Simulation summary

The reaction BH3(g) → BH2* + H* (dissociative adsorption; BH2 goes to the Ge atom and H to the Si atom) at the two atoms of one dimer (bare Si and bare Ge) on clean Si(001)-2×1 (2.36 nm² cell) was studied in RPBE//r2SCAN+rVV10 (remark: r2SCAN+rVV10 missed its lab check on barriers; other bonds change too), where its Ea,rev equals 0.17 eV.
Within HSE06, oxygen vacancy (V_O) close to the interface between amorphous La2O3 and amorphous SiO2 (1.8 Å into the amorphous La2O3 from interface 1, total charge 0, reaction: the O vacancy + H2 → 2 H on its cations) (remark: one path at one site in one model; the products have a lower arrangement; a lower spin state wasn't relaxed; not checked against measurements) is found to have an Ea,rev of 2.70 eV.